crystal; symmetry; method; result
LiLa2RuO6; P21/c; r2SCAN; elastic constant C46 4.1 GPa
rhombohedral Mn₂Ni₃O₂₄P₆V; R3; r2SCAN+U; "volume dependence of the magnetic moment, ∂ln m/∂ln V 0.94; bulk modulus under hydrostatic loading 111 GPa"